Computed values

r2SCAN+rVV10 predicts that a Mo atom (in ClMoO2; bonded to 2 O and Cl, and to O and F of the surface) of reacted MoO2Cl2 (split into ClMoO2 (on F, O and Zn) and Cl (on Zn)) on fluorinated wurtzite ZnO(10-10), with 11.9 F per nm² (coverage 0.75 per nm²) (remark: the surface is metastable, as it has a lower form; other products may be lower) has a shortest Mo-O bond distance of 1.67 angstrom, a longest Mo–O bond length of 1.74 angstrom, a Mo-Cl bond distance of 2.28 angstrom, an adsorbate–substrate bond distance d(Mo–O) of 1.90 angstrom, an adsorbate–substrate bond distance d(Mo–F) of 2.25 angstrom and a height above the topmost non-hydrogen atom of the adsorbate-free surface of 0.1 angstrom. ωB97M-V//ωB97X-D3(BJ) predicts that gaseous NiCl2(thf) (name: dichloro(tetrahydrofuran)nickel) has a Cl 3p contribution to the orbital from which the electron is removed in vertical ionisation of 73 %, a Ni 3d contribution to the orbital from which the electron is removed in vertical ionisation of 26 % and an rms radius of the orbital vacated by ionization without geometry relaxation of 2.1 angstrom. r2SCAN+rVV10 gives antipolar orthorhombic Pbca ZrO2 with a germanium cation fraction of 6.25% (clamped to the polar phase's (001) plane at +3% biaxial strain, in its own lowest orientation, one quasi-random Zr30Ge2O64 cell) an average effective coordination number of Ge of 4.8, a mean bond length around Ge of 1.896 angstrom, an average effective coordination number of Zr of 6.6, a mean bond length around Zr of 2.165 angstrom, an average effective coordination number of O of 3.2 and a mean bond length around O of 2.138 angstrom. transition-state theory on optB88-vdW//r2SCAN+rVV10 gives the reaction EtSH → C2H5S* + H* (EtSH = ethanethiol) on bare Ru(0001) (1.01 nm² cell, gas at 10 Pa) (remark: r2SCAN+rVV10 missed its lab check on sticking probabilities) a log10 of the forward rate constant from the adsorbed state (s⁻¹) at 250 °C of 10.7. r2SCAN meta-GGA gives vacancy-assisted diffusion of substitutional sulfur on nitrogen sites in TiN (path: the lowest for long-range travel) (remark: a rival form or path lies close; not checked against measurements) a minimum eigenvalue of ΔPij = Pij(saddle) − ⟨Pij(ground state)⟩, averaged over orientations, P being the elastic dipole tensor (positive for expansion) of -12.7 eV, an intermediate principal component of the activation elastic dipole, saddle point minus orientation-averaged ground state (positive if it expands the crystal) of 0.4 eV and a highest principal value of the activation elastic dipole tensor (saddle point minus orientation-averaged ground state, positive for expansion) of 27.4 eV. harmonic transition-state theory on r2SCAN+rVV10//rev-vdW-DF2 gives the reaction cyclo[C(CH)CCCHCH]* → CHCCHCHCC* on Si-terminated PtSi(011) (axes b < a < c) (remark: the same calculation in rev-vdW-DF2 missed its lab check on barriers) a log10 kf(200 °C) in s⁻¹ of -14.4, a log10 kf(300 °C) in s⁻¹ of -9.4, a log10 kf(400 °C) in s⁻¹ of -5.8 and a base-10 logarithm of the reverse reaction rate constant in s⁻¹ at 300 °C of -5.8. HSE06 on r2SCAN geometries gives an O atom (bonded to 4 Zn at 1.94 to 2.27 Å) in a-InGaZnO (In:Ga:Zn = 1:1:4) (defect-free, quenched sample 3) (remark: such values missed their lab check; a learned potential made the glass; the sign means little, as η is near 1) a nuclear quadrupole coupling constant C_Q of ¹⁷O of 2.46 MHz. r2SCAN+rVV10 gives the reaction CH3* → CH2* + H* (decomposition of an adsorbed fragment; the group's H moves to a surface C atom that is two bonds from its site) at two neighbouring top atoms (C-CH3 and bare C) on otherwise H-covered diamond(111) (0.88 nm² cell) (remark: its k-points omit Γ, so the gap may be too wide) a calculated band gap of the thin slab before the reaction step (surface states included) of 2.30 eV, a calculated band gap of the thin slab at the transition state (surface states included) of 1.57 eV and a calculated thin-slab Eg including surface states in the adsorbed-product state of 2.07 eV. rev-vdW-DF2 gives CH3CH(CH3)N/Cu(111) a minimum adsorbate–surface N–Cu distance of 1.92 angstrom, a C-C bond length of the adsorbed species of 1.53 angstrom and a carbon–nitrogen bond length in the adsorbate of 1.46 angstrom. r2SCAN-D4//PBE0-D3(BJ) gives the gas-phase reaction Ge(OMe)4 + H2S → Ge(OMe)3(SH) + MeOH (remark: not checked against measurements) a 298 K reaction enthalpy of -7.7 kJ mol⁻¹. r2SCAN meta-GGA gives B_Hf in monoclinic HfO2 (P2_1/c) (charge -1, C1 symmetry, local vibrational mode: the 2nd highest of 3) (remark: its lab check passed, but had no case like this) a ¹¹B→¹⁰B isotope shift of the harmonic frequency for the defect's B atom of 37.9 cm-1. HSE06 on r2SCAN+rVV10 geometries gives layered hexagonal AlN co-doped with 4.17 cat% Ca and 2.08 cat% V, held flat (stress-free, one quasi-random Al45Ca2VN48 cell) (remark: not checked against measurements) an energy difference from the wurtzite phase, E − E_wurtzite of 200.7 meV per formula unit. r2SCAN meta-GGA gives an O atom (bonded to 2 In, 1 Ga and 1 Zn; 2.78 Å from the defect) at an O vacancy holding two H (charge 0; as two H on metals; the missing O was bonded to 3 In and 1 Ga; nearest metals In at 2.2 Å, In at 2.2 Å, In at 2.2 Å, Ga at 2.3 Å and In at 3.1 Å) in amorphous In-Ga-Zn oxide (In:Ga:Zn = 4:1:1) (remark: not checked against measurements; a learned potential made the glass; with the core hole its sign may differ) an initial-state O 1s core-level binding energy shift relative to the O average in the defect-free film of 0.36 eV and a defect-induced initial-state shift in the O 1s binding energy of the same atom of 0.38 eV. HSE06 on r2SCAN geometries gives an In atom (bonded to 5 O and 1 H; to 6 O without the defect; 2.03 Å from the defect) at an O vacancy holding two H (charge 0; as two H on metals; the missing O was bonded to 3 In; nearest metals In at 1.9 Å, In at 2.1 Å, In at 2.1 Å, In at 3.7 Å and In at 3.7 Å) in indium gallium oxide (amorphous, 3 In per 1 Ga) (remark: such values missed their lab check, which had only other elements; a learned potential made the glass) a C_Q(¹¹⁵In) of -143 MHz. RPBE ΔSCF on r2SCAN+rVV10 geometries gives a surface Ru atom (bonded to H, 6 Al and 4 Ru; 0.1 Å above the adsorbate-free surface's top heavy atom) beside intact adsorbed Pt(MeCp)Me3 on clean RuAl(110) slab (coverage 1.00 per nm²) (remark: its lab check passed, but had no case like this; partly dissociated, with a bond stretched by over 18%; its calibration, in a metal, may not carry over; at best metastable, as a reacted form is lower) a Ru 3d5/2 binding energy (referenced to the Fermi level, calibrated to one measured line) of 278.57 eV. scalar-relativistic PBE0 gives a free pair of neutral chlorine and bismuth atoms (lowest electronic state found, relative to the separate atoms) (remark: not checked against measurements) an E_int at R = 0.7 Å of 694.0 eV, an E_int at R = 0.8 Å of 424.6 eV and an E_int at R = 0.9 Å of 269.4 eV. r2SCAN+rVV10 gives planar-constrained hexagonal h-AlN with 33.3% of the cations replaced by Gd (clamped to the wurtzite phase's (0001) plane at -2% biaxial strain, one quasi-random Al32Gd16N48 cell) (remark: the same calculation in HSE06 missed its lab check; 4f levels left out) a calculated energy band gap (counting any defect levels) of 2.09 eV. PBE0-D3(BJ)//ωB97X-D3(BJ) predicts that gaseous SnS (name: tin monosulfide) (remark: not checked against measurements) has a vertical ionization energy of 9.41 eV, an adiabatic ionisation energy of 9.09 eV, an electron affinity (vertical) of 0.87 eV, an adiabatic electron affinity of 1.01 eV and an anion VDE of 1.05 eV. PBEsol ΔSCF on r2SCAN+rVV10 geometries predicts that a C atom (in C2H4O2; bonded to 3 H and C) of reacted acetic acid (inserted into a surface Si-Si bond) on Si(100)-(2×1), with one OH and one H on each dimer, and every OH on the same side of the row (coverage 0.85 per nm²) (remark: other products may be lower) has a binding energy Eb of the carbon 1s level with respect to the vacuum level of the surface without adsorbates (calibrated to one measured line) of 289.57 eV. DD-PBE0 gives a-In-Ga-Zn-O (In:Ga:Zn = 5:1:6) containing an H_i defect (162-atom sample no. 4) (remark: a learned potential made the glass; not checked against measurements) a thermodynamic transition level (+1/-1) below EC (most favorable site per charge state, only hydride configurations at q = -1) of -0.68 eV and a (+1/-1) charge transition level below the conduction band minimum, between the most stable site of each charge state of -0.38 eV. r2SCAN+rVV10 predicts that the band of the O-H stretch of weakly hydrogen-bonded OH bonded to Ga (5 modes per cell) on GaN(0001) covered by 3/4 ML OH + 1/4 ML H2O at Ga atop sites (1.0 nm² cell) (remark: not checked against measurements; the slab has an unscreened polarization field) has an out-of-plane IR intensity per cell of 31 km/mol. transition-state theory on r2SCAN+rVV10 gives the reaction Si (adatom) + Ga (top layer) → Si (top layer) + Ga (adatom) (an adatom's exchange into the top layer) on clean GaN(11-20) surface (1.14 nm² cell) (remark: not checked against measurements; its electronic state is in doubt) a log10[k(700 °C)/s⁻¹] of 8.3, a log10[k(900 °C)/s⁻¹] of 9.1 and a log10[k(1100 °C)/s⁻¹] of 9.6. rev-vdW-DF2 gives *CH3CH2CH2 → *CH3CHCH2 + *H on the Co/Si-terminated CoSi(100) facet a length of the breaking C-H bond in the transition state of 1.57 angstrom, a magnitude of the TS imaginary frequency with the slab atoms held fixed of 797 cm-1, a net QTAIM charge on the adsorbate in the transition state of -0.16 e and an E_ZPE(TS) − E_ZPE(IS) of -0.10 eV. r2SCAN with HSE06 band edges predicts that Fe_Si in 3C-SiC (F-43m) (remark: less sure for a partly filled d or f shell; this method missed its lab check) has a (+2/+1) defect level above the top of the valence band of 0.42 eV, a (+2/+1) defect level below the bottom of the conduction band of 1.81 eV, a (+1/0) defect level above the top of the valence band of 1.01 eV, a donor ionization energy (+1/0) of 1.22 eV, an acceptor ionization energy (0/−1) of 1.54 eV and a (0/−1) defect level below the bottom of the conduction band of 0.69 eV.